DFT results

According to DFT (r2SCAN), tetragonal Ce<sub>5</sub>Si<sub>3</sub> [#140] has a magnetization M of 0.86 μB per atom.

According to DFT (r2SCAN), orthorhombic Ca<sub>2</sub>MnS<sub>3</sub> [#62] has a magnetization M of 0.00 μB per atom.

At the r2SCAN+U level, orthorhombic CaLaTiO<sub>4</sub> [#39] shows a magnetization M of 0.00 μB per atom.

At the DFT (r2SCAN) level, monoclinic K<sub>3</sub>NpZr<sub>2</sub>S<sub>6</sub> [#12] shows a magnetization M of 0.00 μB per atom.

At the r2SCAN+U level, rhombohedral Ra<sub>4</sub>LaMn<sub>3</sub>O<sub>12</sub> [#166] shows a magnetization M of 0.40 μB per atom.

At the r2SCAN+rVV10 level, Li3Cr2UTe6 [C2/m] shows a magnetization M of 0.75 μB per atom.

At the DFT (r2SCAN) level, cubic Ti<sub>6</sub>SnSb [#200] shows a magnetization M of 0.78 μB per atom.

According to DFT (r2SCAN), orthorhombic La<sub>12</sub>Co<sub>5</sub>Ge [#71] has a magnetization M of 0.00 μB per atom.

According to DFT (r2SCAN), EuTaO4 [P2/c, monoclinic] has a magnetization M of 0.00 μB per atom.

At the r2SCAN+U level, MnCrGeF6 [Cc] shows a magnetization M of 0.00 μB per atom.

According to DFT (r2SCAN), tetragonal Nb<sub>5</sub>MoMn<sub>4</sub> [#123] has a magnetization M of 0.00 μB per atom.

According to DFT (r2SCAN), orthorhombic CePdIn<sub>4</sub> [#63] has a magnetization M of 0.00 μB per atom.

At the r2SCAN+U+rVV10 level, monoclinic Cs<sub>2</sub>PbCoBr<sub>6</sub> [#12] shows a magnetization M of 0.00 μB per atom.

At the DFT (r2SCAN) level, orthorhombic Th<sub>2</sub>S<sub>3</sub> [#62] shows a magnetization M of 0.06 μB per atom.

At the DFT (r2SCAN) level, cubic Na<sub>4</sub>BaCu<sub>3</sub>F<sub>12</sub> [#204] shows a magnetization M of 0.15 μB per atom.

According to DFT (r2SCAN), La5Sn3O [I4/mcm] has a magnetization M of 0.11 μB per atom.

At the DFT (r2SCAN) level, Ti4Pd3Cu2 [C2/m] shows a magnetization M of 0.00 μB per atom.

According to DFT (r2SCAN), tetragonal Pd<sub>9</sub>PtCu<sub>2</sub> [#123] has a magnetization M of 0.15 μB per atom.

According to r2SCAN+U, K2MnF4 [I4/mmm] has a magnetization M of 0.00 μB per atom.

According to DFT (r2SCAN), rhombohedral Y<sub>2</sub>TiCo<sub>16</sub> [#160] has a magnetization M of 1.33 μB per atom.

At the DFT (r2SCAN) level, CuGa2O(SeO3)3 [Pmna] shows a magnetization M of 0.00 μB per atom.

According to DFT (r2SCAN), MgNb2Co2 [P4/mbm] has a magnetization M of 0.00 μB per atom.

At the r2SCAN+rVV10 level, monoclinic NaAg<sub>2</sub>SnF<sub>8</sub> [#10] shows a magnetization M of 0.00 μB per atom.

At the DFT (r2SCAN) level, orthorhombic Co<sub>3</sub>Ni<sub>2</sub>Pt<sub>3</sub> [#71] shows a magnetization M of 1.09 μB per atom.